Calculated properties

crystal, symmetry, case, theory, remark, result
Ta5Al3, "Fmmm, #69", "neutral boron interstitial (B_i), 32-atom supercell", DFT (r2SCAN), -, average DOS within approximately ±0.4 eV of the Fermi level 0.456 states/eV per atom
InSb-IV, "Cmcm, #63", "yttrium atom occupying an indium lattice site (Y_In) (site 1 of 2), 1 out of 12", DFT (PBEsol), -, "unit cell dimension a 5.978 angstrom; b lattice parameter 6.283 angstrom; lattice constant c 17.36 angstrom; doped-site bond distance d_avg, averaged over the 8 nearest neighbours 3.222 angstrom; relative change in volume per atom 0.274 %"
CaHgBr2, "R-3m, #166", -, hybrid DFT (HSE06), -, unit cell dimension a 4.264 angstrom; lattice constant c 35.67 angstrom; density 3.551 g/cm3; average nearest-neighbour interatomic distance 3.249 angstrom; shortest interatomic distance d_min 2.911 angstrom
BaSbAs, "P2_1/m, #11", "(0 1 0) facet, 10.7 Å slab", PET-MAD-S 1.6 (machine-learned potential), -, surface energy σ 0.53 J/m^2
LaH2Cl, "R-3m, #166", "sheet, 1L nanosheet", HISS, -, ionization potential (IP) 7.01 eV
ScNb2B4, "Immm, #71", "(1 0 0) facet, 7.8 Å slab", DFT (PBEsol), -, surface energy σ 3.61 J/m^2
MnPd2Ga, P4/mmm, "neutral Mn vacancy, 32-atom cell", BEEF-vdW, -, average DOS within approximately ±0.4 eV of the Fermi level 0.481 states/eV per atom; spin polarisation near the Fermi level -52.80 %; net spin magnetisation per cell 30.48 μ_B; largest on-site spin moment 3.900 μ_B
Mo3Co3Al2, R32, "(10-10) surface, 4.0 Å film", DFT (PBEsol), -, calculated bandgap energy 0.00 eV
MgMnAu2, "P4/mmm, #123", "(1 1 0) facet, 9.1 Å slab", BLYP, doubtful: it includes the strain energy of another functional's geometry, surface energy σ 0.77 J/m^2
Fe2NiGa, I4/mmm, -, BEEF-vdW, doubtful: it includes the strain energy of another functional's geometry, enthalpy of formation -0.13 eV per atom
Ba2Mg3In4Al, "P-4m2, #115", "cadmium atom occupying an indium lattice site (Cd_In) (site 3 of 3), 1 out of 16", hybrid DFT (HSE06), -, average DOS within approximately ±0.4 eV of the Fermi level 0.380 states/eV per atom
Ba2Ga3Sn5, "C222, #21", "lead atom occupying a tin lattice site (Pb_Sn) (site 1 of 4), 1 out of 15", hybrid DFT (HSE06), -, substitution energy 0.14 eV